First-principles data

Task: estimate the MACE-MPA-0 (machine-learned potential) result for a (100) slab of tetragonal AgCu2Pt (#139) (6.0 Å film).
Answer: γ_surf 1.21 J m-2

Task: estimate the DFT-r2SCAN result for cubic O6SnSr2Ti (#225).
Answer: calculated Eg 3.57 eV

Q: What does optB88-vdW give for a (10-10) slab of hexagonal BaCu2Si (#194) (7.2 Å film)?
A: The work function φ is 3.09 eV.

Task: estimate the vdW-DF2 result for rhombohedral C5Hf4V (#166).
Answer: D(E) averaged from about 0.4 eV below to about 0.4 eV above EF 0.272 states/eV per atom

Task: estimate the MACE-MPA-0 (machine-learned potential) result for orthorhombic In2Pd6SbSn (#25).
Answer: cell volume per atom 19.6 Å³ per atom

Q: What does PET-OMat-S (machine-learned potential) give for the (100) surface of VPt7 (I4/mmm) (9.7 Å film)?
A: The γ_surf is 2.03 J m-2.

Task: estimate the DFT-PBEsol result for monoclinic Co4PtZn4 (#8) (remark: doubtful).
Answer: mixing enthalpy with respect to I4/mmm PtZn8 and I4/mmm PtCo8 29.90 meV atom⁻¹

Q: What does DFT-PBEsol give for a (100) slab of tetragonal AsCuPdSbSr (#129) (9.0 Å film)?
A: The work function φ is 4.06 eV.

Task: estimate the DFT-r2SCAN result for tetragonal AlCo5Ga4 (#123).
Answer: D(E) averaged from about 0.2 eV below to about 0.2 eV above EF 0.544 states/eV per atom

Task: estimate the r2SCAN+rVV10 result for a (11-20) slab of hexagonal MoNi2 (#191) (10.1 Å film).
Answer: γ_surf 3.25 J m-2

Task: estimate the r2SCAN+rVV10 result for a (100) slab of tetragonal MgO2Zn (#129) (6.0 Å film).
Answer: conduction band minimum below the vacuum level 3.60 eV

Q: What does DFT-HSE06 give for BaSr2In3 (P4/mmm)?
A: The calculated Eg is 0.00 eV.

Task: estimate the HISS result for a (11-20) slab of rhombohedral AgBPt2 (#160) (9.1 Å film).
Answer: D(E) averaged from about 0.2 eV below to about 0.2 eV above EF 0.225 states/eV per atom

Q: What does PET-MAD-S 1.6 (machine-learned potential) give for a (010) slab of monoclinic PbSSnTe (#11) (4.3 Å film)?
A: The γ_surf is 0.18 J m-2.

Task: estimate the DFT-HSE06 result for a (10-11) slab of rhombohedral Ag6Cu (#148) (14.2 Å film).
Answer: D(E) averaged from about 0.2 eV below to about 0.2 eV above EF 0.261 states/eV per atom

Task: estimate the BLYP result for orthorhombic Al3Cu2RhScZr2 (#38) (remark: doubtful: it includes the strain energy of another functional's geometry).
Answer: formation enthalpy -0.60 eV/atom

Q: What does DFT-r2SCAN give for a neutral In vacancy (site 1 of 4) in In4Al4PAs7 (R3m) (48-atom cell)?
A: The avg. 1NN radial relaxation around the defect (+ outward, − inward) is -0.258 Å and the largest displacement of a host atom is 0.367 Å.

Q: What does DFT-r2SCAN give for the neutral K vacancy in cubic AtK (#225) (32-atom cell)?
A: The avg. 1NN radial relaxation around the defect (+ outward, − inward) is 0.050 Å and the largest displacement of a host atom is 0.050 Å.

Task: estimate the MS1 result for a (10-10) slab of hexagonal Laves phase Ru2Y (9.0 Å film).
Answer: D(E) averaged from about 0.2 eV below to about 0.2 eV above EF 1.231 states/eV per atom

Q: What does DFT-HSE06 give for a (110) slab of tetragonal NbRh8 (#139) (11.4 Å film)?
A: The calculated Eg is 0.00 eV.

Task: estimate the r2SCAN+rVV10 result for Nb2MoSe2Te4 (P3m1).
Answer: formation enthalpy -0.52 eV/atom

Q: What does DFT-PBEsol give for orthorhombic Hg3S2Se (#36)?
A: The cell volume per atom is 26.5 Å³ per atom.

Task: estimate the OFR2 result for Ge substituting for P in wurtzite InP (P63mc) (1 in 18) (remark: doubtful: it includes the strain energy of another functional's geometry).
Answer: ΔE_sub 1.58 eV

Task: estimate the DFT-r2SCAN result for a substitutional Zn impurity at the Ag site (site 1 of 3) in orthorhombic Ag2SnTe3 (#43) (1 in 8).
Answer: cell length a 9.166 Å, b lattice parameter 27.36 Å, unit-cell parameter c 12.86 Å, average distance from the impurity site to the 4 nearest atoms 2.693 Å and ΔV/V (per-atom volumes) -0.011 %